the reaction Ir(MeCp)(chd)* → Ir(cyclo[C(CH2)CHCHCHCH])(chd)* + H* on Ir(100), chd: 1,3-cyclohexadiene by harmonic transition-state theory on RPBE//rev-vdW-DF2 (remark: an adsorbate's ring lies on the surface, and has nearly left its metal) => log10 of the forward rate constant in s⁻¹ (200 °C) 4.4, log10 of the forward rate constant in s⁻¹ (300 °C) 5.9, log10 of the forward rate constant in s⁻¹ (400 °C) 6.9, log10 of the backward rate constant in s⁻¹ (300 °C, per site at unit coverages) -3.8
the reaction Sc(Me-amd)Cp2* + H* → ScCp2* + HMe-amd* on Al/Sc-terminated Al3Sc(111) precovered with 6.9 H per nm², 2.03 nm² cell, HMe-amd: N,N'-dimethylacetamidine, Me-amd: N,N'-dimethylacetamidinate by harmonic transition-state theory on r2SCAN+rVV10//rev-vdW-DF2 (remark: the same calculation in rev-vdW-DF2 missed its lab check on clean surfaces' barriers; the layer rearranges into a higher form than its reference, and a lower one may exist; the search may have missed a lower arrangement of the layer; only an estimate, as no saddle converged; may be too fast, as any rise to the separated fragments isn't counted) => log10 of the forward rate constant in s⁻¹ (200 °C, per site at unit coverages) -16.3, log10 of the forward rate constant in s⁻¹ (300 °C, per site at unit coverages) -11.4, log10 of the forward rate constant in s⁻¹ (400 °C, per site at unit coverages) -8.0
CH3CH(CH3)OH* dissociation to CH3CH(CH3)O* + H* on CH2CHCH2/Mo(110) with 2.7 CH2CHCH2 species/nm², 1.12 nm² surface supercell by harmonic transition-state theory on r2SCAN+rVV10//rev-vdW-DF2 (remark: the same calculation in rev-vdW-DF2 missed its lab check on clean surfaces' barriers; the barrier may be too high, as the path starts above the reactants' lowest state; may be too fast, as any rise to the separated fragments isn't counted) => log10 of the forward rate constant in s⁻¹ (200 °C) 9.0, log10 of the forward rate constant in s⁻¹ (300 °C) 9.7, log10 of the forward rate constant in s⁻¹ (400 °C) 10.2
the reaction AlH(iPr-amd)* → AlH* + iPr-amd* on Al-terminated NiAl(100), iPr-amd: N,N'-diisopropylacetamidinate by harmonic transition-state theory on optB88-vdW//rev-vdW-DF2 (remark: the same calculation in rev-vdW-DF2 missed its lab check on barriers; the barrier may be too low, as DFT didn't follow the whole path) => log10 of the forward rate constant in s⁻¹ (200 °C) 4.3, log10 of the forward rate constant in s⁻¹ (300 °C) 6.0, log10 of the forward rate constant in s⁻¹ (400 °C) 7.2, log10 of the backward rate constant in s⁻¹ (300 °C, per site at unit coverages) 1.9
dissociation of surface-bound cyclo[C(CH2CH3)CH2CH2CH2CH] into cyclo[C(CH2CH3)CH2CH2CHCH]* and H* on Ni2Al3(10-11) terminated by Al by harmonic transition-state theory on RPBE//rev-vdW-DF2 => log10 of the forward rate constant in s⁻¹ (200 °C) 3.4, log10 of the forward rate constant in s⁻¹ (300 °C) 5.1, log10 of the forward rate constant in s⁻¹ (400 °C) 6.3, log10 of the backward rate constant in s⁻¹ (300 °C, per site at unit coverages) 4.7, log10 of the reaction probability per collision from the gas (300 °C) -9.6
surface step SiIN(CH3)2* → N(CH3)2* + SiI* on molybdenum/silicon-terminated tetragonal MoSi2(110) by harmonic transition-state theory on RPBE//rev-vdW-DF2 (remark: an adsorbate has partly split) => log10 of the forward rate constant in s⁻¹ (200 °C) 4.0, log10 of the forward rate constant in s⁻¹ (300 °C) 5.7, log10 of the forward rate constant in s⁻¹ (400 °C) 6.9
reaction Cu(hfac)(cod)* → Cu(cyclo[CH2CH2CHCHCH2CHCHCH])(hfac)* + H* on Al-terminated θ-CuAl2(001) precovered with 1.6 hfac per nm², 1.83 nm² cell, cod: 1,5-cyclooctadiene, hfac: hexafluoroacetylacetonate by harmonic transition-state theory on rev-vdW-DF2 (remark: this method missed its lab check on clean surfaces' barriers; the surface itself rearranges; the layer rearranges into a higher form than its reference, and a lower one may exist; an adsorbed state may be short-lived; it may split as it lands; the barrier may be far too high, as the path may not begin at the reactant's lowest pose; the barrier may be too low, as DFT didn't follow the whole path; may be too fast, as any rise to the separated fragments isn't counted) => log10 of the forward rate constant in s⁻¹ (200 °C) -5.7, log10 of the forward rate constant in s⁻¹ (300 °C) -2.3, log10 of the forward rate constant in s⁻¹ (400 °C) 0.1
the reaction Ni(CH2CHCH2)(Cp)* → Ni(cyclo[CCHCHCHCH])(CH2CHCH2)* + H* on Ni/Si-terminated NiSi(111) precovered with 2.6 H per nm², 1.16 nm² cell by harmonic transition-state theory on optB88-vdW//rev-vdW-DF2 (remark: the same calculation in rev-vdW-DF2 missed its lab check on clean surfaces' barriers; the layer rearranges into a higher form than its reference, and a lower one may exist; may be too fast, as any rise to the separated fragments isn't counted) => log10 of the forward rate constant in s⁻¹ (200 °C) 4.4, log10 of the forward rate constant in s⁻¹ (300 °C) 6.0, log10 of the forward rate constant in s⁻¹ (400 °C) 7.2